Calculated properties

According to WC, a sheet of AsSbS3 (remark: doubtful) has an electron affinity of 4.9 eV.
According to PBEsol, ordered K$_{0.5}$Na$_{0.5}$O$_4$I (R$\bar{3}$m, rhombohedral) (remark: doubtful) has a directional harmonic mean hole mass ⟨1/m$_h$*⟩⁻¹ of 4.074 m_e.
At the r2SCAN level, NbTaO$_5$ (Cm, monoclinic) (-2.25% biaxial strain in the (001) plane, other dimensions held) shows a mean NN distance of 1.844 angstrom, a minimum first-shell distance around Ta of 1.820 angstrom and a longest Ta–X distance (X = first-shell neighbor) of 2.051 angstrom.
At the PBEsol level, MnHfSr$_2$O$_6$ (P4/mmm, tetragonal) (+3% uniaxial strain along [100]) (remark: not the ground state) shows a net magnetization of 0.3 μB per atom.